First-principles data

compound & symmetry & case & theory & remark & result \\
\hline
hydroxylated monoclinic HfO2(-111), with 2.3 terminal OH and 2.3 bridging OH per nm² & - & reaction O-H* + SiH3Me → O-SiH2Me* + H2 (first ligand exchange), simulation cell of area 1.31 nm² & transition-state theory on HSE06-D3(BJ)//r2SCAN+rVV10 & r2SCAN+rVV10 missed its lab check on barriers & log10 of the barrier-crossing rate in s⁻¹ per vacant site from the gas phase at 100 °C and 1 Torr -0.5; log10 of the barrier-crossing rate in s⁻¹ per vacant site from the gas phase at 200 °C and 1 Torr 0.0; log10 of the barrier-crossing rate in s⁻¹ per vacant site from the gas phase at 300 °C and 1 Torr 0.3; log10 of the barrier-crossing rate in s⁻¹ per vacant site from the gas phase at 400 °C and 1 Torr 0.6; log10 of the rate constant (s⁻¹) for reaction from the adsorbed state at 100 °C 2.2; log10 of the rate constant (s⁻¹) for reaction from the adsorbed state at 200 °C 4.4 \\
zinc-blende InP & F-43m & Pt on In's site, charge +1, spin 1, about Cs symmetry, nucleus: In with 4 P at 2.55 to 2.60 Å, 4.15 Å from the atom with the most spin, mean of 2 alike & HSE06 & the ground state is unsure; the isotropic part lacks core polarization & Fermi contact hyperfine parameter a of ¹¹⁵In 18.7 MHz; axial hyperfine parameter b for indium-115 (with A∥ = a + 2b) 4.87 MHz \\
gaseous Te(SiMe3)2 & - & name: bis(trimethylsilyl)tellurium & binary-encounter-Bethe (BEB) theory on G0W0 levels//ωB97X-D3(BJ) & not checked against measurements & total ionisation cross section σ_ion for 50 eV electrons 32.3 Å²; total ionisation cross section σ_ion for 70 eV electrons 32.8 Å²; total ionisation cross section σ_ion for 100 eV electrons 30.8 Å²; total ionisation cross section σ_ion for 200 eV electrons 23.2 Å²; total ionisation cross section σ_ion for 500 eV electrons 13.1 Å²; total ionisation cross section σ_ion for 1000 eV electrons 7.79 Å² \\
bare hexagonal La2O3(0001) & - & ordered monolayer of the carboxylic acid C7H6O2 (R-COOH → RCOO* + H*, R = phenyl, H* on a surface anion), 3.74 molecules per nm², 2 per cell & rev-vdW-DF2 & this kind of calculation missed its lab check; includes a rearrangement of the surface & SAM thickness (uncoated surface's top atom to molecules' top atom, H atoms excluded) 5.7 Å \\
one monolayer of SnSiS2 in the SnS structure type, oriented with Si,S above and Sn,S below & - & coherent reversal path at constant lattice & r2SCAN+rVV10 & not checked against measurements; the gap closes away from the polar form, so it's sensitive to the k-mesh & FE switching barrier height 821.62 meV per 4-atom cell \\
amorphous 2:1:3 indium-gallium-zinc oxide & - & Zn atom (with a share of the trapped electrons; neighbours O at 1.92, 2.03 and 2.11 Å; nearest metal In at 2.49 Å; 4.28 Å from the defect) at interstitial H (charge -1; as a hydroxyl; nearest metals In at 2.3 Å, In at 2.5 Å, Zn at 2.5 Å, Zn at 2.6 Å and Zn at 2.7 Å) & LAK ΔSCF on r2SCAN geometries & not checked against measurements; a learned potential made the glass; metals trap two of the electrons, and in HSE06 such forms are almost never as stable as charge +1; without the cell's charged background, about 0.2 eV higher per unit of positive charge & Zn 2p binding energy relative to the average for zinc in the defect-free film -0.12 eV \\
ZrC & Fm-3m & Au migration by the vacancy mechanism, on C's site, paired with a vacancy of C & optB86b-vdW on r2SCAN geometries & not checked against measurements; activation energies built on it missed their lab check & migration barrier in all three dimensions 3.49 eV; E_saddle,max (solute hops) − E_min (solute–vacancy pair) 2.35 eV \\
amorphous In-Zn-O with In:Zn = 1:1 & - & O atom (bonded to 3 In and 1 Zn; 2.14 Å from the defect) at an O vacancy (charge +2; the missing O was bonded to 3 In and 1 Zn; nearest metals In at 2.0 Å, Zn at 2.2 Å, In at 2.4 Å, In at 2.5 Å and In at 3.5 Å) & r²SCAN & such values missed their lab check; a learned potential made the glass & ¹⁷O quadrupolar coupling constant C_Q -3.29 MHz; EFG asymmetry parameter η 0.77 \\
bare Ag(111) & - & surface Ag atom (bonded to H and 9 Ag, and to N of the adsorbate; 0.1 Å above the adsorbate-free surface's top heavy atom) beside the adsorbed product of the step N2H4 → NHNH2* + H* (N2H4 dissociates at a bond to H), coverage 0.87 per nm² & r2SCAN+rVV10 & the product may have lower forms & silver–hydrogen bond length 1.99 Å; lower end of the Ag–Ag bond-length range 2.83 Å; longest Ag-Ag bond distance 3.09 Å; d(Ag–N_ads) 2.27 Å \\
Be-doped GaAlAs2 (P-4m2, 6.25% of Al sites substituted, 6.8×10²⁰ cm⁻³) & - & ordered alloy, periodically repeated neutral dopants, lattice constants fixed at the undoped r2SCAN values, no SOC & HSE06 on r2SCAN geometries & this method missed its lab check & theoretical carrier-induced bandgap shift at matched hole density (undoped host, uniform neutralising background) -0.014 eV; increase in the optical gap ΔEg,opt (undoped host, equal hole density in jellium) 0.247 eV; conductivity effective mass of the undoped host with an equal hole concentration in jellium 0.468 mₑ; bare plasma energy of the undoped host with the same number of holes in jellium 1.42 eV \\
(OH + H)/Ge(100)-(2×1) (one pair per dimer, all OH on one side of the row) & - & Hf atom (bonded to 4 Cl, and to 2 O of the surface) of intact adsorbed HfCl4, θ = 0.78 nm⁻² & PBEsol ΔSCF on r2SCAN+rVV10 geometries & its lab check passed, but had no case like this; its calibration, in a metal, may not carry over; at best metastable, as a reacted form is lower; less sure, as electrons probably drifted into a level that the hole pulls down; less sure for a transition metal in a compound & binding energy Eb of the hafnium 4f7/2 level with respect to the vacuum level of the surface without adsorbates (calibrated to one measured line) 21.15 eV \\
reaction Co(CH2CHCH2)(CO)3(g) + 1/2 CH3OH(g) → Co(s) + 3/2 CH2CCH2(g) + 3/2 CO2(g) + 1/2 HCHO(g) & - & - & rev-vdW-DF2 & this method missed its lab check, putting depositions too far uphill & ΔE_elec of reaction 1.57 eV; reaction free energy ΔG(T = 200 °C, pi = 1 bar for each gas) 0.14 eV; reaction free energy ΔG(T = 300 °C, pi = 1 bar for each gas) -0.12 eV; reaction free energy ΔG(T = 400 °C, pi = 1 bar for each gas) -0.37 eV \\